First-principles data

At the harmonic transition-state theory on RPBE//rev-vdW-DF2 level, the reaction SiCl3* → SiCl2* + Cl* on Ni-terminated δ-Ni2Si(100) (axes b < a < c) precovered with 13.4 Si per nm² (1.05 nm² cell) (remark: the surface itself rearranges; the layer rearranges into a higher form than its reference, and a lower one may exist; the barrier may be too high, as the path starts above the reactants' lowest state; the saddle has no imaginary mode on a rigid slab) shows a log10 kb (s⁻¹ per site, unit coverages) at 300 °C of 1.2.
At the ωB97M-V/SMD//B3LYP-D4 level, the aqueous cleavage of the Si-O bond of Si(OSiH3)2(O⁻)-OSiH3 (a cluster model of SiO2 in an alkali) by water (helped by H3PO4) (3 added explicit waters, c(etchant) = 1 mol/L, along the associative path) (remark: this method missed its lab check) shows a third-intermediate (adduct) electronic energy relative to the reactants at infinite separation of -71.0 kJ/mol, an electronic energy change from the isolated reactants to the fourth TS (cleavage of the silicon–oxygen bond) of -72.2 kJ/mol and an electronic energy change from the isolated reactants to the product complex of -102.2 kJ/mol.
According to HSE06 on r2SCAN geometries, a Ga atom (bonded to 5 O; 3.38 Å from the defect) at an O vacancy holding two H (charge +2; as one H on metal and a hydroxyl; the missing O was bonded to 1 In, 1 Ga and 2 Zn; nearest metals Zn at 1.9 Å, Zn at 2.0 Å, Ga at 2.2 Å, In at 2.4 Å and Ga at 3.5 Å) in amorphous In-Ga-Zn oxide (In:Ga:Zn = 1:4:1) (remark: such values missed their lab check; a learned potential made the glass; the structure isn't a minimum in HSE06) has a ⁷¹Ga quadrupole coupling constant (C_Q) of -15.7 MHz.
At the rev-vdW-DF2//r2SCAN+rVV10 level, the etch step (*O)3Si(OCH3) + HF(g) + H2O(g) → (*O)2SiF(OCH3) + *OH + H2O(g) (HF breaking the Si-O back bond, with H2O as the proton's relay) on α-cristobalite SiO2(101) slab terminated by 4.9 single Si–OH groups per nm² of surface (in-plane cell area of 1.63 nm²) (remark: r2SCAN+rVV10 missed its lab check on barriers; the product is barely a minimum) shows a reverse activation energy relative to the adsorbed products of -0.02 eV.
At the HSE06 ΔSCF level, an added O atom (bonded to 1 H at 0.96 Å and 1 Si at 1.63 Å with an angle of 117°; 0.9 Å into the amorphous SiO2 from the Si0.75Ge0.25/SiO2 interface at the channel's lower face) at a Si dangling bond (backed by two Ge and one O) with added OH (charge 0; 0.4 Å into the amorphous SiO2 from the Si0.75Ge0.25/SiO2 interface at the channel's lower face) in a stack of HfO2/SiO2 on Si0.75Ge0.25(001) strained to Si (remark: atoms' shifts narrowly missed their lab check; one small model of the interface; the alloy is an ordered stand-in) shows a ΔEB(O 1s) relative to the average inside the defect-free amorphous SiO2 on the upper channel surface of -0.42 eV.
At the r2SCAN level, diffusion of the pair of substitutional Si and a vacancy on Ni sites along the Σ7 (321)[-111] symmetric tilt grain boundary in CsCl-type NiAl (remark: not checked against measurements; a path might leave an antisite behind) shows an activation energy for migration along [-111] of 2.00 eV and an activation energy for migration along [1-45] of 2.35 eV.
At the r2SCAN level, Ir_Al in Al3InAs4 (P-43m, No. 215) (ordered phase of the alloy) shows a closest iridium–arsenic distance, charge state +2 of 2.39 Å, an Ir off-site displacement, q = +2 of 0.01 Å, a closest iridium–arsenic distance, charge state +1 of 2.41 Å and an Ir off-site displacement, q = +1 of 0.02 Å.
At the harmonic transition-state theory on rev-vdW-DF2 level, the reaction MoHCp2* → MoH(Cp)* + (Cp)* on Mo(321) (remark: this method missed its lab check on barriers; an adsorbate's ring lies on the surface, and has nearly left its metal) shows a log10 of the forward rate coefficient in s⁻¹ at 200 °C of 10.6, a log10 of the forward rate coefficient in s⁻¹ at 300 °C of 11.0 and a log10 of the forward rate coefficient in s⁻¹ at 400 °C of 11.3.
According to r2SCAN+rVV10 with HSE06 band edges, Fe_i in 1T-HfS2 (remark: a lower state may be missing; less sure for a partly filled d or f shell; a charge may not be stable) has a triple donor level (3+/2+) above Ev of 0.09 eV and a triple donor level (3+/2+) below Ec of 1.76 eV.
According to binary-encounter-Bethe (BEB) theory on G0W0 levels//ωB97X-D3(BJ), gaseous HfH3Cl (name: chlorotrihydridohafnium) (remark: not checked against measurements) has a total ionisation cross section σ_ion for 100 eV electrons of 8.85 Å², a total ionisation cross section σ_ion for 200 eV electrons of 6.75 Å², a total ionisation cross section σ_ion for 500 eV electrons of 3.85 Å² and a total ionisation cross section σ_ion for 1000 eV electrons of 2.31 Å².
According to B2GP-PLYP-D3(BJ)//ωB97X-D3(BJ), the gas-phase dissociative electron attachment e⁻ + Sc(NH2)(OiPr)2 → Sc(NH2)(OiPr)⁻ + OiPr (remark: not checked against measurements) has a reaction threshold energy from thermochemistry at 0 K of 4.53 eV.
At the r2SCAN+rVV10 level, Pt(MeCp)Me3 adsorbed on bare wurtzite ZnO(10-10) (adsorbed as the whole molecule, 0.75 per square nanometre) (remark: partly dissociated, with a bond stretched by over 18%) shows a shortest Pt-O bond length between adsorbate and surface of 2.29 Å, a shortest C-Zn bond length between adsorbate and surface of 2.14 Å, a largest change in platinum-carbon bond length on adsorption of 1.338 Å, a largest Δd(C-C) on adsorption of -0.016 Å and a largest change in carbon-hydrogen bond length on adsorption of 0.013 Å.
At the r2SCAN with HSE06 band edges level, Br_O in WO3 (P21/c, No. 14) (4e site, 2-fold W coordination, ⟨d⟩ = 1.97 Å) (remark: a charge may not be stable; this method missed its lab check on levels) shows a 0–0 transition energy for hole capture starting from charge state +2 of 1.82 eV.
At the HSE06 on r2SCAN geometries level, an O atom (bonded to 3 In and 1 Ga; 3.13 Å from the defect) at an O vacancy holding one H (charge +1; as H on metal; the missing O was bonded to 1 In and 2 Ga; nearest metals Ga at 1.9 Å, Ga at 2.5 Å, In at 2.6 Å, In at 2.9 Å and Ga at 3.6 Å) in amorphous oxide of In and Ga in the atomic ratio 2:1 (remark: such values missed their lab check; a learned potential made the glass) shows a C_Q(¹⁷O) of -1.75 MHz.
At the HISS level, one Cl atom replacing one O atom in amorphous In-Zn oxide (In:Zn atomic ratio 5:1) (averaged over sites, Fermi level at EC, chemical potentials from ½Cl2 and ½O2) (remark: a learned potential made the glass; not checked against measurements; some sites trap no further electrons) shows a charged-state formation energy (q = +1) of 1.08 eV.
According to r2SCAN ΔSCF, the O atom (of those within 4 Å) whose 1s level changes most at an O vacancy (charge +2) in amorphous Ga-Zn oxide (Ga:Zn = 1:2) (remark: not checked against measurements; a learned potential made the glass; most sites include a lasting rearrangement of the glass) has an O 1s ΔBE spread (1σ over 31 sites) of 0.53 eV.